DFT results

When rhombohedral RbErS2(0001) on a cubic MgTe2(110) substrate is calculated with r²SCAN+rVV10, the work of interfacial separation is 0.35 J/m2, the d_min (film–substrate) is 3.54 Å and the interface dipole (ID) is -3.27 eV.
When Fm-3m BaSe(100) on C2/c BiO2(11-1) is calculated with r²SCAN+rVV10, the work of interfacial separation is 0.68 J/m2, the d_min (film–substrate) is 2.67 Å and the interface dipole (ID) is -0.65 eV.
When P63/mmc Zr(0001) on R-3m PtCoO2(0001) is calculated with r²SCAN+rVV10, the work of interfacial separation is 7.14 J/m2, the d_min (film–substrate) is 2.50 Å and the junction contact potential is -0.89 eV.
We ran r²SCAN+rVV10 on hexagonal SrIn2P2(0001) on a tetragonal Cu2CdSiTe4(110) substrate and found that its work of interfacial separation is 1.00 J/m2, its d_min (film–substrate) is 2.61 Å and its interface dipole (ID) is -0.62 eV.
We ran r²SCAN+rVV10 on tetragonal ZrAl3(001) on a hexagonal Tb(10-10) substrate and found that its work of interfacial separation is 2.86 J/m2, its d_min (film–substrate) is 2.86 Å and its junction contact potential is 0.78 eV.
We ran r²SCAN+rVV10 on face-centered cubic Rh(111) on a triclinic In4Sn3O12(001) substrate (remark: this method failed a lab check: work of separation) and found that its work of interfacial separation is 2.04 J/m2.
When orthorhombic Nb3B4(001) on an orthorhombic AuSn4(010) substrate is calculated with r²SCAN+rVV10, the work of interfacial separation is 2.76 J/m2, the d_min (film–substrate) is 2.73 Å and the junction contact potential is -0.43 eV.
We ran r²SCAN+rVV10 on cubic LuPd(110) on a tetragonal ZnGeP2(110) substrate (remark: this method failed a lab check: work of separation) and found that its work of interfacial separation is 1.95 J/m2.